r²SCAN+rVV10 predicts that polar orthorhombic (Pca21) HfO2 with Sc on 3.12% of the cation sites and H on 1.56% of the anion sites (stress-free, one quasi-random Hf31ScO63H cell, uniform polarization reversal with the polar and spacer layers swapping roles) has a mean anion travel with respect to the cation sublattice of 0.568 Å and a path-averaged effective charge of an anion of -1.93 e. r²SCAN+rVV10 gives the polar Pca2₁ phase of ZrO₂ with 6.25 cat.% Ba and 6.25 cat.% W (σ = 0, Zr₂₈Ba₂W₂O₆₄ SQS (one configuration), homogeneous P reversal through P4_2/nmc) (remark: the tetragonal structure is distorted) a mean anion travel with respect to the cation sublattice of 0.442 Å and a path-averaged effective charge of an anion of -1.96 e. r²SCAN+rVV10 gives wurtzite GaN with Be on 12.5% of the cation sites and Ge on 12.5% of the cation sites (stress-free, one quasi-random Ga36Be6Ge6N48 cell, uniform polarization reversal through the layered hexagonal structure) a mean anion travel with respect to the cation sublattice of 1.252 Å and a path-averaged effective charge of an anion of -2.98 e. r²SCAN+rVV10 gives polar orthorhombic (Pca21) Hf0.5Zr0.5O2 with Ce on 12.5% of the cation sites ((111) film at 0% biaxial strain, one quasi-random Hf14Zr14Ce4O64 cell, uniform polarization reversal through the tetragonal structure) a mean anion travel with respect to the cation sublattice of 0.537 Å and a path-averaged effective charge of an anion of -1.94 e. r²SCAN+rVV10 gives polar orthorhombic (Pca21) Hf0.5Zr0.5O2 with La on 6.25% of the cation sites and Ta on 6.25% of the cation sites ((001) film at 0% biaxial strain, one quasi-random Hf14Zr14La2Ta2O64 cell, uniform polarization reversal through the tetragonal structure) a mean anion travel with respect to the cation sublattice of 0.552 Å and a path-averaged effective charge of an anion of -1.96 e. r²SCAN+rVV10 gives polar orthorhombic (Pca21) HfO2 with Er on 6.25% of the cation sites and compensating vacancies on 1.56% of the O sites ((111) film at 0% biaxial strain, one quasi-random Hf30Er2O63 cell, uniform polarization reversal through the tetragonal structure) a mean anion travel with respect to the cation sublattice of 0.539 Å and a path-averaged effective charge of an anion of -1.94 e. r²SCAN+rVV10 predicts that HfO₂:Sc (Pca2₁, 12.5% cation-site substitution, 3.12% of O sites vacant for charge balance) ((001) film with εxx = εyy = -2% in the film plane, one Hf₂₈Sc₄O₆₂ SQS supercell, homogeneous reversal via space group Pbcm, O atoms traversing the cation planes) (remark: includes an atom's hop to another site) has a mean anion travel with respect to the cation sublattice of 0.747 Å and a path-averaged effective charge of an anion of -1.98 e. r²SCAN+rVV10 predicts that the polar Pca2₁ phase of Hf₀.₅Zr₀.₅O₂ with 6.25 cat.% Y and 6.25 cat.% Ta ((001) film, +2% biaxial strain, Hf₁₄Zr₁₄Y₂Ta₂O₆₄ SQS cell, homogeneous polarization switching with polar and spacer layers interchanged) has a mean anion travel with respect to the cation sublattice of 0.518 Å and a path-averaged effective charge of an anion of -1.88 e. r²SCAN+rVV10 gives polar orthorhombic (Pca21) HfO2 with Mg on 6.25% of the cation sites and compensating vacancies on 3.12% of the O sites ((111) film at 0% biaxial strain, one quasi-random Hf30Mg2O62 cell, uniform polarization reversal with the polar and spacer layers swapping roles) a mean anion travel with respect to the cation sublattice of 0.507 Å and a path-averaged effective charge of an anion of -1.96 e. r²SCAN+rVV10 gives oxygen-deficient ferroelectric o-phase HfO₂ (Pca2_1), uncompensated, O-site vacancy fraction 3.12% ((111)-oriented film under +2% in-plane biaxial strain, Hf₃₂O₆₂ cell, homogeneous polarization reversal in which the polar layers become spacers and the spacers become polar) a mean anion travel with respect to the cation sublattice of 0.537 Å and a path-averaged effective charge of an anion of -1.99 e. r²SCAN+rVV10 predicts that ZrO₂:Er (Pca2₁, 6.25% cation-site substitution, 1.56% of O sites vacant for charge balance) ((111) layer under equibiaxial strain of 0%, one Zr₃₀Er₂O₆₃ special quasi-random cell, domain-wall-free polarization reversal through the tetragonal phase) has a mean anion travel with respect to the cation sublattice of 0.532 Å and a path-averaged effective charge of an anion of -1.97 e. r²SCAN+rVV10 gives Hf₀.₅Zr₀.₅O₂:Cr (Pca2₁, 12.5% cation-site substitution, 3.12% of O sites vacant for charge balance) (zero stress, one Hf₁₄Zr₁₄Cr₄O₆₂ SQS supercell, coherent switching, oxygen moving across the cation planes, Pbcm pathway) a mean anion travel with respect to the cation sublattice of 0.808 Å and a path-averaged effective charge of an anion of -2.05 e. r²SCAN+rVV10 predicts that the polar Pca2₁ phase of Hf₀.₅Zr₀.₅O₂ with 12.5 cat.% La and 6.25 cat.% W (zero stress, one Hf₁₃Zr₁₃La₄W₂O₆₄ SQS supercell, coherent switching, oxygen moving across the cation planes, Pbcm pathway) has a mean anion travel with respect to the cation sublattice of 0.802 Å and a path-averaged effective charge of an anion of -2.03 e.